crystal; space group; system; functional; remark; result
H interstitial in amorphous In-Sn-Zn-O (In:Sn:Zn = 3:1:2); -; model 5 (145 atoms/cell); DD-PBE0; "a learned potential made the glass; the activation energy is too high, to judge by measurements on In-Ga-Zn oxides"; effective long-range hopping barrier with the deepest site as energy zero, charge +1 1.27 eV
bare monoclinic ZrO2(-111); -; "surface Zr atom (bonded to 6 O, and to I of the adsorbate; 1.4 Å below the adsorbate-free surface's top heavy atom; one of 4 alike) beside reacted TiI4 (split into I3Ti (on O and Zr) and I (on Zr)), coverage 0.75 per nm²"; PBEsol ΔSCF on r2SCAN+rVV10 geometries; "its lab check passed, but had no case like this; its calibration, in a metal, may not carry over; other products may be lower; less sure for a transition metal in a compound"; Zr 3d5/2 binding energy (referenced to the vacuum level of the adsorbate-free surface, calibrated to one measured line) 186.44 eV
1 ML H(fcc)/Ru(0001); -; "N atom (bonded to H, C and Si; one of 2 alike) of intact adsorbed SiH2(NHtBu)2, adsorbate coverage of 0.63 per nm²"; RPBE ΔSCF on r2SCAN+rVV10 geometries; "its lab check passed, but had no case like this; at best metastable, as a reacted form is lower"; N 1s BE (vs. E_F, one-point calibration to experiment) 397.83 eV
4H-SiC; -; Au_Si defect, 4H polytype, charge -2, spin 1/2, on the hexagonal site of Si, about Cs symmetry, nucleus: Si with 4 C at 1.80 to 1.90 Å, 3.12 Å from the atom with the most spin, mean of 2 alike; PBEsol on HSE06 geometries; -; net unpaired spin inside the atomic Voronoi polyhedron 0.005 electrons
α-cristobalite SiO2(101) with 4.9 single silanols per nm²; -; etch step (*O)SiF2(CH3) + H2O(g) → *OH + SiF2(CH3)(OH)(g) (H2O breaking the last Si-O back bond), 1.63 nm² cell; HSE06-D3(BJ)//r2SCAN+rVV10; -; "theoretical thin-slab bandgap (before the etch step, surface states included) 7.76 eV; vacuum-referenced highest occupied eigenvalue of the slab prior to the step -9.04 eV; pre-reaction lowest unoccupied energy level of the slab with respect to vacuum -1.28 eV; theoretical thin-slab band gap including surface states at the transition state 7.26 eV; theoretical HOMO–LUMO gap of the thin slab after the step (including surface states, any gaseous product removed) 7.76 eV; E_HOMO − E_vac of the slab (after the step, any gaseous product desorbed) -9.22 eV"
wurtzite GaN; P63mc; B on Ga's site next to a vacancy of N, charge +3, Cs symmetry, local vibrational mode: the 7th highest of 9, in a phonon gap; r2SCAN; its lab check passed, but had no case like this; ¹¹B→¹⁰B isotope shift of the harmonic frequency for the defect's B atom 3.3 cm^-1
amorphous mixed oxide of indium, gallium and zinc in the atomic proportions 1:3:2; -; "O atom (bonded to 3 Ga; 3.68 Å from the defect) at an O vacancy with one H 3.9 Å away (charge -1; as H on metal; the missing O was bonded to 2 Ga and 1 Zn; the metals nearest to the vacant site are Zn at 1.2 Å, Ga at 1.8 Å, Ga at 2.2 Å, Zn at 3.1 Å and Zn at 3.6 Å)"; LAK on r2SCAN geometries; "such values missed their lab check; a learned potential made the glass; metals trap two of the electrons, and in HSE06 such forms are almost never as stable as charge +1; includes a lasting rearrangement of the glass"; ¹⁷O C_Q 4.94 MHz
reaction Ru(tmm)(CO)3* → Ru(CO)3* + tmm* on Al-terminated RuAl(100) precovered with 14.9 Al per nm²; -; 1.61 nm² cell, tmm: trimethylenemethane; r2SCAN+rVV10//rev-vdW-DF2; "the same calculation in rev-vdW-DF2 missed its lab check on clean surfaces' barriers; the barrier may be far too high, as the path may not begin at the reactant's lowest pose; the surface itself rearranges; the layer is metastable; the path may rise further; only an estimate, as no saddle converged"; E_TS relative to the gas-phase reactant -1.56 eV
amorphous mixed oxide of indium, gallium and zinc in the atomic proportions 10:1:1; -; "Ga atom (neighbours O at 1.82, 1.85 and 1.91 Å; H at 1.63 Å; nearest metal In at 3.09 Å; 1.63 Å from the defect) at an O vacancy holding one H (charge +1; as H on metal; the missing O was bonded to 2 In and 1 Ga; nearest metals Ga at 2.0 Å, In at 2.3 Å, In at 2.7 Å, Zn at 3.7 Å and Ga at 3.8 Å)"; HSE06 on r2SCAN geometries; "such values missed their lab check; a learned potential made the glass"; "⁷¹Ga C_Q 19.3 MHz; asymmetry η_Q of the quadrupole coupling tensor 0.24"
the reaction Zr(CH3O)(MeCp)2(CH3)* → Zr(CH3O)(MeCp)2* + CH3* on Si-terminated ZrSi2(021) (axes c < a < b); -; -; rev-vdW-DF2; "this method missed its lab check; only an estimate, as no saddle converged"; "E_TS − E_IS, with the adsorbed reactant as initial state 0.29 eV; E_TS relative to the gas-phase reactant -1.13 eV"
bond scission in (CH₃)₂NNH₂* to give N(CH₃)₂* and NH₂* on Ir(111) with a pre-existing PF₃ adlayer of density 2.9 nm⁻²; -; supercell area of 1.03 nm²; harmonic transition-state theory on r2SCAN+rVV10//rev-vdW-DF2; "the same calculation in rev-vdW-DF2 missed its lab check on clean surfaces' barriers; may be too fast, as any rise to the separated fragments isn't counted"; "lg(k_fwd/s⁻¹) at 200 °C 10.3; lg(k_fwd/s⁻¹) at 300 °C 10.8; lg(k_fwd/s⁻¹) at 400 °C 11.2"
aqueous oxidation of the Si-H bond of Si(SiH₃)₂(OH)-H (a cluster model of silicon) by H₂O₂ with F⁻; -; 3 extra explicit H2O, preassociated etchant at 1 mol/L, multistep oxidation; B3LYP-D4/C-PCM; this method missed its lab check; ΔG at 25 °C from the lower to the upper of the two points defining the ωB97M-V barrier 89.4 kJ/mol
Al(C2H5)3 adsorbed on Al-terminated Al3Ti(110) precovered with 12.9 F per nm²; -; 1.4 nm² cell; RPBE//rev-vdW-DF2; "the same calculation in rev-vdW-DF2 missed its lab check on clean surfaces; the surface itself rearranges; the search may have missed a lower arrangement of the layer; may include a further rebuilding of the surface"; adsorption energy (negative values indicate binding) -0.06 eV
extra carbon atom in an interstitial position near the SiO₂/SiC(1-100) boundary (4H polytype); -; 1.2 Å from interface 2 on the a-SiO₂ side, q = +2: 1 C + 3 Si neighbours, q = -2: 4 Si neighbours; r2SCAN; "one site in one model; one charge is only metastable; includes a wider rearrangement of the stack; its rebonding leaves an atom further out short of a bond; the defect moves or rebonds away from this site; its depth differs with its charge; the same calculation in HSE06 missed its lab check"; thermodynamic transition level ε(+2/+1) relative to the 4H-SiC valence band maximum -0.23 eV
Ga_Si defect near the interface of Si₃N₄ with the polar faces of Al₀.₂₅Ga₀.₇₅N; -; 0.8 Å into the amorphous Si3N4 from interface 2, the N face, (000-1), of Al0.25Ga0.75N against Si3N4, at a site bonded to 4 N, Fermi level at the VBM of Al0.25Ga0.75N, against α-Ga and Si; HSE06; "one site in one model; a hybrid's energy for a metal is a doubtful reference; not checked against measurements"; "E^f (q = 0) 3.47 eV; E^f (q = -1) 4.49 eV"
bimolecular oxidative-addition reaction between Mo(CO)₅(g) and H₂S(g) producing MoH(SH)(CO)₅(g); -; -; CCSD(T)//ωB97X-D3(BJ); "the same calculation in ωB97M-V missed its lab check on transition metals' reaction enthalpies; the path may end in a higher isomer of the product"; Δ_rH(298 K) -48.9 kJ/mol